{"formula": "O8Pb2TeU", "sg": "No. 14", "case": "neutral vacant O site (site 2 of 4), 24-atom cell", "xc": "AM05", "theoretical widest DOS gap near the Fermi level EF [eV]": 1.166, "theoretical E_gap (HOMO-LUMO) [eV]": 1.166}
{"formula": "Cu2HgSnS4", "sg": "I-42m", "case": "As substituting for Cu, 1 in 8", "xc": "optB88-vdW", "remark": "doubtful: it includes the strain energy of another functional's geometry", "substitutional energy [eV]": 2.06}
{"formula": "Fe3VZr2", "sg": "No. 166", "case": "Ta incorporated on the Zr sublattice, 1 in 8", "xc": "GGA-PBEsol", "electronic density of states near the Fermi level (within about 0.4 eV) [states/eV per atom]": 1.064, "spin polarisation in the vicinity of the Fermi level [%]": -17.53, "net spin magnetic moment per cell [μB]": 6.276, "highest spin moment of any atom [μB]": 0.851}
{"formula": "In5N3P2(11-20) surface", "sg": "No. 160", "case": "7.5 Å film", "xc": "GGA-PBEsol", "electron affinity (EA) [eV]": 4.65}
{"formula": "Mo5Sc", "sg": "No. 65", "case": "neutral antisite Sc on the Mo sublattice (next to 6 Mo and 2 Sc), 36-atom cell", "xc": "HSE06", "electronic density of states near the Fermi level (within about 0.4 eV) [states/eV per atom]": 0.551}
{"formula": "A15 IrNb3", "case": "Cr incorporated on the Nb sublattice, 1 in 24", "xc": "GGA-PBEsol", "substitutional energy [eV]": 0.80}
{"formula": "Al6Ru5", "sg": "No. 12", "xc": "GGA-PBEsol", "electronic density of states near the Fermi level (within about 0.4 eV) [states/eV per atom]": 0.738}
{"formula": "La3P2Pt3(001) surface", "sg": "No. 63", "case": "7.7 Å film", "xc": "rev-vdW-DF2", "electronic density of states near the Fermi level (within about 0.2 eV) [states/eV per atom]": 0.638}
{"formula": "ClCuSeTe", "sg": "No. 14", "case": "freestanding sheet, 1 layer", "xc": "r2SCAN+D3(BJ)", "energy of cleavage [J/m²]": 0.36}
{"formula": "OSc3Zr", "sg": "No. 8", "case": "neutral vacant O site (next to 5 Sc and 1 Zr), 30-atom cell, from the pure elements", "xc": "HSE06", "remark": "doubtful: it includes the strain energy of another functional's geometry", "defect formation energy [eV]": 5.94}
{"formula": "As2Mo3P6W", "sg": "No. 8", "case": "Se incorporated on the P sublattice (site 2 of 6), 1 in 18", "xc": "r2SCAN+D3(BJ)", "substitutional energy [eV]": 1.20}
{"formula": "Ag3AuSe2", "sg": "I4132", "case": "Bi substituting for Se, 1 in 8", "xc": "r²SCAN", "lattice parameter a [Å]": 10.09, "⟨dNN⟩ (dopant site, 7-fold coordination) [Å]": 2.914, "relative change in mean atomic volume [%]": 1.645}
{"formula": "GeO", "sg": "No. 29", "case": "Br incorporated on the O sublattice, 1 in 16", "xc": "optB86b-vdW", "net spin magnetic moment per cell [μB]": 0.999, "highest spin moment of any atom [μB]": 0.229}
{"formula": "AlRh6V", "sg": "No. 123", "case": "Cu incorporated on the Rh sublattice (site 2 of 2), 1 in 24", "xc": "AM05", "electronic density of states near the Fermi level (within about 0.4 eV) [states/eV per atom]": 0.850}
{"formula": "TiVN", "sg": "P3m1", "case": "(11-20) surface, 8.7 Å film", "xc": "EV93", "vacuum work function [eV]": 2.91}
{"formula": "AuBaMg2Si(100) surface", "sg": "No. 107", "case": "6.8 Å film", "xc": "rMS-RPBEl", "remark": "doubtful: it includes the strain energy of another functional's geometry", "specific surface energy [J/m²]": 0.86}